gaseous ScCl2, name: scandium dichloride
functional: B2GP-PLYP-D3(BJ)//ωB97X-D3(BJ)
remark: not checked against measurements; not a one-electron transition, so may not be a spectrum's first strong band
vertical electron affinity: 1.62 eV
anion vertical detachment energy: 1.62 eV

reaction hfac* + O* → CF3C(O)CC(CF3)O* + OH* on Rh(111), hfac: hexafluoroacetylacetonate
functional: harmonic transition-state theory on optB88-vdW//rev-vdW-DF2
remark: the same calculation in rev-vdW-DF2 missed its lab check on barriers
log10 of the forward rate constant in s⁻¹ (200 °C, per site at unit coverages): -0.2
log10 of the forward rate constant in s⁻¹ (300 °C, per site at unit coverages): 2.2
log10 of the forward rate constant in s⁻¹ (400 °C, per site at unit coverages): 4.0
log10 of the backward rate constant in s⁻¹ (300 °C, per site at unit coverages): 5.3

phosphorus-doped oxide (PSG) with 1 P per 8 Si (Si₃₂P₄O₇₄ cell), one CH4 molecule, site of lowest insertion energy in one supercell, nearest atom of the unperturbed glass 2.99 Å from its center, tightest contact H–O 2.53 Å, thermal motion neglected
functional: r2SCAN+rVV10
remark: the glass is a bond-switching model
harmonic wavenumber of the guest with the glass held still (7th highest mode): 1330 cm-1
harmonic wavenumber of the guest with the glass held still (8th highest mode): 1320 cm-1
harmonic wavenumber of the guest with the glass held still (9th highest mode): 1310 cm-1
harmonic wavenumber of the guest with the glass held still (10th highest mode): 300 cm-1
harmonic wavenumber of the guest with the glass held still (11th highest mode): 260 cm-1
harmonic wavenumber of the guest with the glass held still (12th highest mode): 200 cm-1

BH adlayer on the Pt(111) surface, 1.29 nm² of surface per periodic cell
functional: r2SCAN+rVV10//rev-vdW-DF2
remark: the surface itself rearranges; at best metastable in rev-vdW-DF2
mean formation energy per adsorbate (21.8 per nm², against BH3(g) and H2(g)): -1.30 eV
mean formation energy per adsorbate (22.5 per nm², against BH3(g) and H2(g)): -1.26 eV